[HSE06] MnP-type MoAs, biaxially strained by +2% in the (001) plane, cell otherwise fixed: calculated electronic band gap = 0.00 eV